r2SCAN ΔSCF run on amorphous Ga-Zn oxide (Ga:Zn = 1:1), Ga atom (with a share of the trapped electrons; neighbours O at 1.88, 1.90 and 1.91 Å; nearest metal Ga at 2.41 Å; 4.21 Å from the defect) at interstitial H (charge -1; as a hydroxyl; nearest metals Zn at 2.2 Å, Zn at 2.5 Å, Ga at 2.7 Å, Ga at 2.8 Å and Ga at 3.0 Å) (remark: not checked against measurements; a learned potential made the glass; metals trap two of the electrons; without the cell's charged background, about 0.2 eV higher per unit of positive charge) finished: gallium 2p core-level binding energy minus its mean value in the film without defects = -0.80 eV